Simulation summary

When Ta2O5 (Cmmm) (P2/m before relaxation) is calculated with r2SCAN meta-GGA (remark: doubtful: it includes the strain energy of another functional's geometry), the formation energy from the elements is -3.07 eV per atom. In experiments on Ta2O5 (phase not stated), the formation enthalpy is -2020 kJ/mol, or -2.99 eV/atom.
We ran GGA-PBEsol on Ag2HgSiO4 (Pc) (+0.8% uniaxial strain along [010]) and found that its energy relative to the unstrained structure is 0.151 meV/atom and its uniaxial normal stress (compression negative) is 0.514 GPa.
We ran PET-MAD-S 1.6 (machine-learned potential) on Au3InGe4 (P-3m1) and found that its modulus of rigidity (Hill average) is 11.96 GPa, its Young's modulus (Voigt–Reuss–Hill average) is 33.84 GPa, its C11 is 85.79 GPa, its C12 is 55.67 GPa, its C13 is 55.25 GPa and its C33 is 94.08 GPa.
We ran GGA-PBEsol on ordered Hf0.25Ti0.75O2 (Immm) (+1.5% biaxial strain parallel to (001)) and found that its longest O bond length in the first coordination shell is 2.079 Å and its out-of-plane strain normal to (001) is -0.504 %.